Simulation summary

Q: What does DFT-r2SCAN give for MoNi2Pt (Pnma)?
A: The reflectivity (450 nm) is 66 %, the reflectivity (550 nm) is 65 %, the reflectivity (633 nm) is 65 % and the reflectivity (650 nm) is 65 %.

Task: estimate the DFT-r2SCAN result for monoclinic Zr2Se2S (C2/c, monoclinic).
Answer: reflectivity (450 nm) 30 %, reflectivity (550 nm) 27 %, reflectivity (633 nm) 33 % and reflectivity (650 nm) 35 %

Q: What does DFT-r2SCAN give for tetragonal Zn5ZrSc2 (I4/mmm, tetragonal)?
A: The reflectivity (450 nm) is 49 %, the reflectivity (550 nm) is 52 %, the reflectivity (633 nm) is 53 % and the reflectivity (650 nm) is 53 %.

Q: What does DFT-r2SCAN give for D022 tantalum trialuminide?
A: The reflectivity (450 nm) is 56 %, the reflectivity (550 nm) is 52 %, the reflectivity (633 nm) is 54 % and the reflectivity (650 nm) is 55 %.